Computed values

We ran hybrid DFT (HSE06) on Pb3SnO (Pm-3m) and found that its near-Fermi-level density of states (DOS, window half-width ≈ 0.4 eV) is 0.233 states/eV per atom. When YHfTiIr2 (F222) is calculated with rMS-RPBEl, the near-Fermi-level density of states (DOS, window half-width ≈ 0.4 eV) is 0.823 states/eV per atom and the enthalpy of mixing ΔH_mix from the I4/mmm end members YTi2Ir2 and YHf2Ir2 is 16.45 meV per atom. We ran DFT (LDA) on ZnCd3Zr4Bi4 (I4mm) and found that its near-Fermi-level density of states (DOS, window half-width ≈ 0.4 eV) is 0.489 states/eV per atom. When Ir3Co2 (I4/mmm) is calculated with optB88-vdW, the near-Fermi-level density of states (DOS, window half-width ≈ 0.4 eV) is 1.316 states/eV per atom, the spin polarization around the Fermi energy is -3.71 % and the max. atomic spin moment m_s is 0.775 μB. When Ca2Pt2Cd (C2/m) is calculated with DFT (r2SCAN), the near-Fermi-level density of states (DOS, window half-width ≈ 0.4 eV) is 0.390 states/eV per atom. We ran HSE12s on TiW3Si8 (Pmmm) and found that its near-Fermi-level density of states (DOS, window half-width ≈ 0.4 eV) is 0.191 states/eV per atom. When Sr3Ca3Pt3Ag2Au (C2) (biaxially strained by +2.4% in the (100) plane) is calculated with hybrid DFT (HSE06), the near-Fermi-level density of states (DOS, window half-width ≈ 0.4 eV) is 0.347 states/eV per atom, the E_strain is 8.347 meV per atom and the half-trace of the in-plane stress tensor (compression negative) is 1.960 GPa. We ran DFT (r2SCAN) on Y2LuAlO (P4/mmm) and found that its near-Fermi-level density of states (DOS, window half-width ≈ 0.4 eV) is 0.564 states/eV per atom and its ω_max(Γ) of the simulation cell is 418.8 cm⁻¹. When Lu3Ru2In (P4/mmm) is calculated with DFT-PBEsol, the near-Fermi-level density of states (DOS, window half-width ≈ 0.4 eV) is 0.504 states/eV per atom and the ω_max(Γ) of the simulation cell is 167.6 cm⁻¹. We ran r2SCAN+rVV10 on TiPdGe (P-62m) and found that its near-Fermi-level density of states (DOS, window half-width ≈ 0.4 eV) is 0.573 states/eV per atom. We ran WC on Sc6Si2Te3Se (C2) and found that its near-Fermi-level density of states (DOS, window half-width ≈ 0.4 eV) is 0.425 states/eV per atom. When HfZr3SeTe7 (Pm) is calculated with rVV10, the near-Fermi-level density of states (DOS, window half-width ≈ 0.4 eV) is 0.303 states/eV per atom, the G_Hill is 19.12 GPa, the Young's modulus (Voigt–Reuss–Hill average) is 47.17 GPa and the VRH Poisson's ratio is 0.233.